Simulation summary

According to DFT (LDA), ordered BaMg₀.₅Cd₀.₅ (P4/mmm, tetragonal) (remark: doubtful: it includes the strain energy of another functional's geometry) has a ΔE_mix vs. Pmma BaMg and Pmma BaCd of 5.671 meV per atom.